DFT results

| compound | symmetry | method | result |
|---|---|---|---|
| UTa3(100) | #225 | r²SCAN+rVV10 | γ_surf 2.6 J m-2 |
| ZnAl2P2S | #31 | r2SCAN meta-GGA | volumetric mass density 2.92 g/cc; E_coh 3.89 eV/atom |
| Ag5Ir3Te6 | Cmcm | r2SCAN meta-GGA | ΔHf 0.0 eV/atom |
| Gd2V2O2Se3 | #156 | r2SCAN meta-GGA | V/N 18 Å3/atom |